{"compound": "ReFeB4(001)", "space_group": "Pmma", "method": "GGA-PBEsol", "work function [eV]": 4.96}
{"compound": "Ba2IrTaO6(210)", "space_group": "Fm-3m", "method": "GGA-PBEsol", "work function [eV]": 3.11}
{"compound": "Hf3SeS", "space_group": "P4/nmm", "system": "(001) surface", "method": "r²SCAN+D4", "work function [eV]": 3.92}
{"compound": "WC-type ruthenium monoboride(11-22)", "method": "r²SCAN", "work function [eV]": 4.37}
{"compound": "BiNiFeSbS2", "space_group": "P21", "system": "(001) surface", "method": "r²SCAN+rVV10", "work function [eV]": 4.71}
{"compound": "C15 CeOs2(100)", "method": "r²SCAN", "work function [eV]": 3.60}
{"compound": "Co2WAl(211)", "space_group": "Fm-3m", "method": "r²SCAN", "work function [eV]": 4.41}
{"compound": "Pt2Ga3(10-10)", "space_group": "P-3m1", "method": "r²SCAN", "work function [eV]": 4.54}